formula, space group, system, theory, remark, result
Rh2Si (rhodium silicide), No. 62, "(012) surface plane, outer planes as cut: Rh/Rh/Rh/Rh at depths of 0.0/0.1/0.7/0.8 Å, axes: 5.5 × 3.9 × 7.4 Å", RPBE//rev-vdW-DF2, not checked against measurements, surface energy per unit area (at mid-range chemical potentials) 2.1 J/m2
"freestanding (100)-oriented ZrO2 thin film 6 cation layers thick, cut from the ferroelectric orthorhombic Pca2_1 phase", -, "polar axis ∥ c, double-sided H2O adsorption at 3 per 26 Å² per face", one-shot HSE06 on r2SCAN+rVV10 orbitals and geometries, the same calculation in r2SCAN+rVV10 missed its lab check, "surface energy per unit area (mean of both faces, relative to the crystal and free H2O at 0 K) -0.3 J/m2; integral adsorption energy per H2O, starting from the uncovered film (negative for exothermic uptake) -0.894 eV"
a free-standing (010) film of 8 cation layers cut from non-polar orthorhombic (Pbcn) Hf0.5Zr0.5O2, -, "indexed on a 4.9 × 5.7 × 5.2 Å cell, Hf and Zr in alternate planes, bare", r2SCAN+rVV10, not checked against measurements, "surface energy per unit area (mean of both faces) 1.6 J/m2; energy with respect to the bulk monoclinic (P21/c) phase 459.4 meV per cation; polymorph energy of the bulk from which the slab was cut, measured from the monoclinic (P21/c) bulk 131.9 meV per cation; abs. face-to-face vacuum-level offset 0.48 eV"
"slab model of the tetragonal HfO2 (112) surface (P42/nmc, free-standing, 8 cation layers)", -, "indexed with a = 3.6 Å, b = 3.6 Å, c = 5.2 Å, 3 × (O → NH) per 36 Å² on each surface", PBEsol on r2SCAN+rVV10 geometries, not checked against measurements, "surface energy per unit area (mean of both faces, relative to the crystal and free NH3 and H2O at 0 K) 2.6 J/m2; excess energy over the bulk monoclinic (P21/c) polymorph and free NH3 and H2O molecules at 0 K 885.2 meV per cation; polymorph energy of the bulk from which the slab was cut, measured from the monoclinic (P21/c) bulk 134.8 meV per cation; reaction energy ΔE per replacement of O with NH on the pristine film, consuming NH3 and releasing H2O (negative if favourable) 0.712 eV"
Pt2Si (diplatinum silicide), No. 139, "(213) surface plane, outer planes as cut: Pt/Si/Pt/Pt at depths of 0.0/0.3/0.7/1.3 Å, axes: 4.0 × 4.0 × 6.0 Å", optB88-vdW//rev-vdW-DF2, not checked against measurements, surface energy per unit area 1.5 J/m2
free-standing (100) film of 8 cation layers cut from body-centred tetragonal (P42/mnm) ZnO, -, "hkl relative to a 5.5 Å × 5.5 Å × 3.3 Å cell, unpassivated", one-shot HSE06 on r2SCAN+rVV10 orbitals and geometries, not checked against measurements, surface energy per unit area (mean of both faces) 0.7 J/m2; ΔE vs. bulk WZ (P63mc) 143.8 meV per cation; energy of the crystal that it was cut from relative to the bulk wurtzite (P63mc) phase 50.7 meV per cation
"free-standing (001)-oriented anatase TiO2 film (I41/amd, 8 cation layers thick)", -, adsorbate-free, r2SCAN+rVV10, not checked against measurements, surface energy per unit area (mean of both faces) 1.4 J/m2; abs. face-to-face vacuum-level offset 0.00 eV
a free-standing (001) film of 7 cation layers cut from θ (C2/m) Al2O3, -, "indexed on a 11.8 × 2.9 × 5.6 Å cell, bare", LDA on r2SCAN+rVV10 geometries, not checked against measurements, "surface energy per unit area (mean of both faces) 2.0 J/m2; energy relative to the bulk α (corundum, R-3c) phase 439.4 meV per cation; energy of the crystal that it was cut from relative to the bulk α (corundum, R-3c) phase 127.8 meV per cation; abs. face-to-face vacuum-level offset 1.67 eV"
CoSi2, Fm-3m, "(100) surface, outer planes as cut: Co/Si2/Co/Si2 at depths of 0.0/1.3/2.7/4.0 Å", RPBE//rev-vdW-DF2, not checked against measurements, surface energy per unit area (at mid-range chemical potentials) 2.5 J/m2
"freestanding (0001)-oriented film of wurtzite GaN (P63mc, 6 cation layers thick)", -, "3 H⁺ on the negative surface balanced by as many NH2⁻ on the positive surface, adsorbed in a 35 Å² (2×2) cell", PBEsol on r2SCAN+rVV10 geometries, not checked against measurements, "surface energy per unit area (mean of both faces, relative to the crystal and free NH3 at 0 K) 0.4 J/m2; excess energy over bulk wurtzite (space group P63mc) and isolated NH3 at 0 K 73.7 meV per cation; adsorption energy ΔE_ads of NH3 on the bare slab, normalized per pair of surface charges added (negative if stabilizing) -3.919 eV"